First-principles data

When Ti5In11 (P4mm) is calculated with LDA, the density of states within about 0.4 eV of the Fermi level is 0.584 states/eV per atom.
We ran r2SCAN+rVV10 on HfZr4Se5Te5 (P3m1, No. 156) (keeping the HfTi4Se5Te5 lattice) and found that its density of states within about 0.4 eV of the Fermi level is 0.257 states/eV per atom.
When Zr3Bi2Ga (Cmcm, No. 63) is calculated with r2SCAN+SOC, the density of states within about 0.4 eV of the Fermi level is 0.768 states/eV per atom.
When Ni2InSn3 (P-4m2, No. 115) is calculated with r2SCAN+rVV10, the density of states within about 0.4 eV of the Fermi level is 0.328 states/eV per atom and the energy relative to the Pn-3m order is 0.661 meV/atom.
When Hf2Ti2Cr3N7 (R3m, No. 160) (at p = 3 GPa) is calculated with TM, the density of states within about 0.4 eV of the Fermi level is 0.279 states/eV per atom, the spin polarisation near the Fermi level is -39.90 % and the largest spin moment on one atom is 2.223 μB.
We ran PBEsol on Cr4ZrSe8 (P-3m1) (no spin) and found that its density of states within about 0.4 eV of the Fermi level is 1.246 states/eV per atom and its energy relative to the ferromagnetic start is 526.9 meV per Cr atom.
When Sc2V3Fe (P63/mmc, No. 194) (keeping the Sc2Mn3Fe lattice) is calculated with HSE06, the density of states within about 0.4 eV of the Fermi level is 1.245 states/eV per atom.
We ran r²SCAN on UWB4 (Cmmm, No. 65) (+1% equibiaxial strain in (001)) and found that its density of states within about 0.4 eV of the Fermi level is 0.475 states/eV per atom and its spin polarisation near the Fermi level is 29.37 %.
We ran TM on W2Pt2S3Se5 (Pm, No. 6) and found that its density of states within about 0.4 eV of the Fermi level is 0.218 states/eV per atom.
When La2SbSe (Imma, No. 74) is calculated with v2-sregTM, the density of states within about 0.4 eV of the Fermi level is 0.443 states/eV per atom.
When InSnBi (Pnma, No. 62) (+1% equibiaxial strain in (010)) is calculated with AM05, the density of states within about 0.4 eV of the Fermi level is 0.543 states/eV per atom.
We ran LDA on Sr3Ag2Zn2P4 (P-3m1, No. 164) (+2.4% equibiaxial strain in (10-10)) and found that its density of states within about 0.4 eV of the Fermi level is 0.102 states/eV per atom.